Simulation summary

Formula & Symmetry & System & Functional & Result \\
\hline
intermetallic Pd$_3$AgBi(011) & P2$_1$/m & - & GGA-PBEsol & surface energy γ 1.18 J/m2 \\
intermetallic Sc$_2$RhAl & P4/mmm & - & r2SCAN meta-GGA & ρ$_{calc}$ 5.08 g cm⁻³; formation energy with respect to competing phases 30 meV atom⁻¹; energy of cohesion 5.04 eV/atom; electronic DOS g(E$_F$) 0.55 per eV per atom \\
K4ZnW3O12 & P212121 & (001) surface & r2SCAN meta-GGA & ionization potential (IP) 5.94 eV \\
Sc$_2$Ti$_2$O$_7$ (scandium titanium oxide) & Fd$\bar{3}$m & - & HSE06 hybrid DFT & calculated smallest direct band-gap energy E$_g$,dir 4.00 eV \\
HfTiN2 & P63/mmc & - & r2SCAN meta-GGA & ρ$_{calc}$ 9.88 g cm⁻³; formation energy with respect to competing phases 51 meV atom⁻¹; energy of cohesion 7.03 eV/atom; electronic DOS g(E$_F$) 0.03 per eV per atom \\
Li2CuSn & F-43m & - & r2SCAN meta-GGA & bulk elastic modulus 58 GPa \\
K2HgSnTe4 & I-42m & - & HSE06 hybrid DFT & calculated energy gap 1.27 eV \\
CaBr$_4$ (calcium bromide) & P$\bar{1}$ & - & r2SCAN meta-GGA & V/N 31.9 Å3/atom \\
pyroxene SrMnGe$_2$O$_6$ & - & - & HSE06, on the structure from r²SCAN+U, of the electrons alone, at long wavelengths & birefringence δ 0.040; index of refraction (n) 1.811 \\
SrCuScS$_3$ (strontium copper scandium sulfide) & Cmcm & - & HSE06 hybrid DFT & lattice thermal conductivity along the most conductive direction at 300 K from the Boltzmann transport equation with HSE06 3.86 W/mK \\
Ga$_2$GeS & I$\bar{4}$2d & temperature: 900, bands: hse06, carriers: electrons, doping: 19 & phonons at Γ and the response to a field (r²SCAN) & ε$_s$ (AMSET input) 15.3; effective polar optical phonon energy ħω_po 36 meV \\
Nb$_2$Pd$_3$Se$_8$ (niobium palladium selenide) & Pbam & - & r2SCAN meta-GGA & magnetic moment per atom 0.00 Bohr magnetons per atom \\
1T-ZrTe$_2$ & - & - & GGA-PBEsol & phonon-limited resistivity along the most conductive direction at 300 K 43.51 uOhm cm; electrical resistivity anisotropy ratio (max/min) 1.85; electron-phonon resistivity at 77 K in the Ziman approximation 9.56 uOhm cm; temperature coefficient of the phonon-limited resistivity at 300 K 0.350 % per K; Drude relaxation time at 300 K 9.4 fs; plasma frequency (PBEsol) 3.19 eV \\
CoTi$_3$S$_6$ (cobalt titanium sulfide) & R$\bar{3}$ & (11$\bar{2}$0) facet & r2SCAN meta-GGA & surface energy γ 0.65 J/m2 \\
Sc3PbS & Cmcm & - & r2SCAN meta-GGA & relative width of the superconducting gap distribution on the Fermi surface (r2SCAN functional) 89 %; clean-limit coherence length (r2SCAN) 177 nm; clean-limit London penetration depth (r2SCAN) 85 nm; λ⟨ω²⟩ (r2SCAN) 164 meV²; r2SCAN logarithmically averaged phonon energy ħω_log 11.4 meV; depairing critical current density in the clean limit 7.97 MA/cm² \\
Tb$_2$Ti$_2$O$_5$S$_2$ & I4/mmm & - & r²SCAN+rVV10 & ρ$_{calc}$ 5.70 g cm⁻³; formation energy with respect to competing phases -36 meV atom⁻¹ \\
PdGe$_2$ (palladium germanide) & Pnnm & (011) facet & r²SCAN+rVV10 & work function 4.62 eV \\
TaNb$_4$C$_4$ (tantalum niobium carbide) & C2/m & (101) facet & r²SCAN+rVV10 & surface energy γ 2.37 J/m2 \\
Li$_2$PbF$_6$ (lithium lead fluoride) & P$\bar{3}$1m & - & PBE0 & static dielectric constant 8.0 \\
BaSr$_3$Ti$_4$O$_{12}$ (barium strontium titanium oxide) & P4/mmm & - & r²SCAN with the gap of HSE06, with independent particles & largest principal static electronic refractive index n(0) 2.24; Wemple–DiDomenico oscillator energy 7.2 eV \\
Cu$_2$AlSi$_2$ (copper aluminum silicide) & P4/nmm & (102) facet & r2SCAN meta-GGA & work function 4.62 eV \\
PtTiO$_3$ (platinum titanium oxide) & P$\bar{1}$ & - & Boltzmann equation in r²SCAN+U & proportion of κ$_{lat}$ carried by intermode tunnelling at 300 K calculated with r2SCAN+U 4.76 %; ratio of κ$_{ph}$ along the most conductive direction to that along the least conductive (300 K, Boltzmann equation, r²SCAN+U) 1.89; lowest directional κ$_L$ at 300 K (r2SCAN+U, phonon BTE) 4.75 W/mK; mean phonon Γ/ω (r2SCAN+U, 300 K) 2.9 %; r2SCAN+U BTE lattice thermal conductivity κ$_{lat}$ at 300 K, averaged over x, y and z 7.31 W/mK \\
TaCoP (tantalum cobalt phosphide) & Pnma & - & r2SCAN meta-GGA & ρ$_{calc}$ 11.97 g cm⁻³; formation energy with respect to competing phases -64 meV atom⁻¹; energy of cohesion 6.16 eV/atom; electronic DOS g(E$_F$) 0.43 per eV per atom \\
Ba$_2$Cu(AsO$_4$)$_2$ & C2/m & temperature: 300, mass of: Ba, mass: 87.6 & Boltzmann equation in r²SCAN+U, with Ba's mass set to 87.6 & average phonon linewidth-to-frequency ratio at 300 K from the r2SCAN+U Boltzmann transport equation with the mass of one element modified 3.00 %; κ$_C$/(κ$_P$ + κ$_C$) at T = 300 K (phonon BTE, r2SCAN+U, mass substitution on one element) 10.00 %; τ$_{4ph}$⁻¹/τ$_{tot}$⁻¹ of heat-carrying modes (300 K, BTE, r²SCAN+U, modified mass for one element) 20.0 %; phonon mean free path at 50% cumulative lattice thermal conductivity at 300 K (BTE, r2SCAN+U, one element's mass changed) 13.2 nm \\